Calculated properties

At the DD-RSH-CAM with spin-orbit coupling level, Sn3O4F4 (space group P2/c) shows a theoretical lowest direct band-to-band transition energy minus band gap in DD-RSH-CAM of 0.00 eV.
According to DD-RSH-CAM with spin-orbit coupling, monoclinic gallium(III) sulfide has a theoretical lowest direct band-to-band transition energy minus band gap in DD-RSH-CAM of 0.00 eV.
At the DD-RSH-CAM with spin-orbit coupling level, Na2LiAgO2 (space group Ibam) shows a theoretical lowest direct band-to-band transition energy minus band gap in DD-RSH-CAM of 0.15 eV.
At the DD-RSH-CAM with spin-orbit coupling level, sodium gallate (space group R-3m) shows a theoretical lowest direct band-to-band transition energy minus band gap in DD-RSH-CAM of 0.24 eV.
At the DD-RSH-CAM with spin-orbit coupling level, CuAlSi2N4 (space group I-4) shows a theoretical lowest direct band-to-band transition energy minus band gap in DD-RSH-CAM of 0.62 eV.
At the DD-RSH-CAM level, Dy2Hf2O7 (space group Fd-3m) (remark: 4f levels left out) shows a theoretical lowest direct band-to-band transition energy minus band gap in DD-RSH-CAM of 0.04 eV.
At the DD-RSH-CAM with spin-orbit coupling level, HgZn2Si3As6 (space group C2) shows a theoretical lowest direct band-to-band transition energy minus band gap in DD-RSH-CAM of 0.00 eV.
At the DD-RSH-CAM with spin-orbit coupling level, Sn4Nb8W5O39 (space group P4) shows a theoretical lowest direct band-to-band transition energy minus band gap in DD-RSH-CAM of 0.07 eV.
According to DD-RSH-CAM with spin-orbit coupling, Sr3C4Te (space group C2/m) has a theoretical lowest direct band-to-band transition energy minus band gap in DD-RSH-CAM of 1.09 eV.
At the DD-RSH-CAM with spin-orbit coupling level, MgPdUO6 (space group P312) shows a theoretical lowest direct band-to-band transition energy minus band gap in DD-RSH-CAM of 0.00 eV.
According to DD-RSH-CAM with spin-orbit coupling, ordered InSe0.5S0.5 (space group P3m1) has a theoretical lowest direct band-to-band transition energy minus band gap in DD-RSH-CAM of 1.07 eV.
At the DD-RSH-CAM level, SmZrO2N (space group Pmn21) (remark: 4f levels left out) shows a theoretical lowest direct band-to-band transition energy minus band gap in DD-RSH-CAM of 0.06 eV.
According to DD-RSH-CAM with spin-orbit coupling, CuGaTeS (space group I212121) has a theoretical lowest direct band-to-band transition energy minus band gap in DD-RSH-CAM of 0.00 eV.
At the DD-RSH-CAM with spin-orbit coupling level, CdAl2GeAs4 (space group I-4) shows a theoretical lowest direct band-to-band transition energy minus band gap in DD-RSH-CAM of 0.03 eV.
At the DD-RSH-CAM with spin-orbit coupling level, ZnBeS2 (space group I-42d) shows a theoretical lowest direct band-to-band transition energy minus band gap in DD-RSH-CAM of 0.00 eV.
According to DD-RSH-CAM with spin-orbit coupling, ordered HgSn0.5Si0.5P2 (space group I-4) has a theoretical lowest direct band-to-band transition energy minus band gap in DD-RSH-CAM of 0.00 eV.
According to DD-RSH-CAM with spin-orbit coupling, MgHg3S4 (space group I-42m) has a theoretical lowest direct band-to-band transition energy minus band gap in DD-RSH-CAM of 0.00 eV.
At the DD-RSH-CAM with spin-orbit coupling level, tetragonal LaVO4 (space group I41/amd) shows a theoretical lowest direct band-to-band transition energy minus band gap in DD-RSH-CAM of 0.03 eV.
According to DD-RSH-CAM with spin-orbit coupling, CsAgHfSe3 (space group P21/m) has a theoretical lowest direct band-to-band transition energy minus band gap in DD-RSH-CAM of 0.06 eV.
At the DD-RSH-CAM level, Be3BN3 (space group P63mc) shows a theoretical lowest direct band-to-band transition energy minus band gap in DD-RSH-CAM of 1.72 eV.
According to DD-RSH-CAM with spin-orbit coupling, V2W3O14 (space group Cm) has a theoretical lowest direct band-to-band transition energy minus band gap in DD-RSH-CAM of 0.01 eV.
At the DD-RSH-CAM level, Tm3AlO6 (space group Cmc21) (remark: 4f levels left out) shows a theoretical lowest direct band-to-band transition energy minus band gap in DD-RSH-CAM of 0.13 eV.
According to DD-RSH-CAM with spin-orbit coupling, RbAgZrS3 (space group Cmcm) has a theoretical lowest direct band-to-band transition energy minus band gap in DD-RSH-CAM of 0.00 eV.
According to DD-RSH-CAM with spin-orbit coupling, Al2TeO6 (space group P42/mnm) has a theoretical lowest direct band-to-band transition energy minus band gap in DD-RSH-CAM of 0.00 eV.